Computed values

r2SCAN meta-GGA run on InGaZnO4 in the amorphous phase, O atom (bonded to 3 In and 1 Zn; 2.53 Å from the defect) at an O vacancy holding one H (charge -1; as H on metal; the missing O was bonded to 3 In and 1 Ga; nearest metals Ga at 1.5 Å, Zn at 1.9 Å, Ga at 2.2 Å, Zn at 3.2 Å and Ga at 3.3 Å) (remark: such values missed their lab check; a learned potential made the glass; metals trap two of the electrons, and in HSE06 such forms are almost never as stable as charge +1) finished: electric quadrupole coupling constant C_Q of the O-17 nucleus = 3.06 MHz, quadrupole asymmetry parameter η = 0.60
HSE06 on r2SCAN geometries run on In-Ga-Zn oxide (amorphous, 1:1:2 metal atomic ratio), O atom (bonded to 2 In and 1 Zn; 3.45 Å from the defect) at an O vacancy (charge +2; the missing O was bonded to 2 In and 1 Ga; nearest metals In at 2.2 Å, Ga at 2.5 Å, In at 2.5 Å, Zn at 3.4 Å and In at 3.9 Å) (remark: such values missed their lab check; a learned potential made the glass; includes a lasting rearrangement of the glass) finished: electric quadrupole coupling constant C_Q of the O-17 nucleus = 5.35 MHz